Calculated properties

TiRhAl5 (space group P4/mmm), neutral vacancy on the Rh sublattice (V_Rh), 28-atom supercell, referenced to the pure elements | r²SCAN | defect formation energy 3.35 eV
PtCu (space group I41/amd), neutral vacancy on the Pt sublattice (V_Pt), platinum-rich, 32 atoms/cell | MACE-MPA-0 (machine-learned potential) | defect formation energy 1.18 eV
Ca3Pd7Ag2 (space group C2/m), neutral vacancy on the Ca sublattice (V_Ca) (16-fold site), 36-atom supercell, referenced to the pure elements | GGA-PBEsol (remark: doubtful: it relaxed to a cell whose proportions differ from the given one's by over 8%) | defect formation energy 3.36 eV
Ir3PtGe4 (space group Pm), neutral vacancy on the Ir sublattice (V_Ir) (site 1 of 3), 32-atom supercell, referenced to the pure elements | r²SCAN | defect formation energy 0.83 eV